Computed values

- CsPbVBr₆ (C2): r2SCAN+U+rVV10 vanadium site moment 1.86 μ_B
- Sc₃ZrIr (C2/m): r2SCAN meta-GGA zirconium site moment -0.05 μ_B
- La₂CuFeO₆ (C2/m): r2SCAN+U copper site moment -0.90 μ_B, iron site moment 3.76 μ_B
- Ti₆WCo₅ (Cmmm): r2SCAN meta-GGA tungsten site moment 0.05 μ_B
- Mg30ZnMnO32 (P4/mmm): r2SCAN+U manganese site moment 4.20 μ_B
- V₂W (P3̄m1): r2SCAN meta-GGA vanadium site moment 0.18 μ_B, tungsten site moment -0.04 μ_B
- Y₃Co₇Zn₂ (R3̄m): r2SCAN meta-GGA zinc site moment -0.05 μ_B
- TlIn2TiI6 (P1): r2SCAN+U+rVV10 titanium site moment 0.97 μ_B
- Rb4LiPa3Te8 (R-3m): r2SCAN+rVV10 protactinium site moment 1.23 μ_B
- Na₂MnCr₂O₆ (C2/m): r2SCAN+U manganese site moment 2.68 μ_B
- MoFe₄Ru (F4̄3m): r2SCAN meta-GGA molybdenum site moment -0.79 μ_B, iron site moment 2.61 μ_B, ruthenium site moment 0.87 μ_B
- YFe₂ (I4₁/amd): r2SCAN meta-GGA yttrium site moment -0.53 μ_B, iron site moment 2.59 μ_B; vs measured: YFe2 (cubic, Fd-3m): ordered moment = 1.77 μB (for Fe, from net magnetization and neutron Y moment)
- RbO₂ (Immm): r2SCAN meta-GGA oxygen site moment 0.32 μ_B
- Na2PuO4 (Pbam): r2SCAN meta-GGA plutonium site moment 1.87 μ_B
- NiPtZn2 (Fm-3m): r2SCAN meta-GGA nickel site moment 0.32 μ_B, platinum site moment 0.06 μ_B
- HfZr3N2 (P-3m1): r2SCAN meta-GGA hafnium site moment 0.04 μ_B, zirconium site moment 0.06 μ_B
- CrTeSe (P3m1): r2SCAN+rVV10 chromium site moment 2.75 μ_B, tellurium site moment -0.20 μ_B, selenium site moment -0.18 μ_B
- La₈Rh₂C (C2/m): r2SCAN meta-GGA carbon site moment -0.05 μ_B
- Cs₄UNp₃Se₈ (R3̄m): r2SCAN+rVV10 uranium site moment 2.62 μ_B, neptunium site moment 3.77 μ_B
- AmI₃O₉ (P2₁/c): r2SCAN meta-GGA americium site moment 5.48 μ_B
- Na3LiCr2S6 (C2/m): r2SCAN meta-GGA chromium site moment 2.51 μ_B
- La₂NiIr₄Ga₃ (P4̄m2): r2SCAN meta-GGA nickel site moment 0.74 μ_B
- Pu₂Rh₂In (P4/mbm): r2SCAN meta-GGA plutonium site moment 4.63 μ_B, rhodium site moment -0.26 μ_B
- C15 CePt₂: r2SCAN meta-GGA cerium site moment 1.01 μ_B, platinum site moment -0.05 μ_B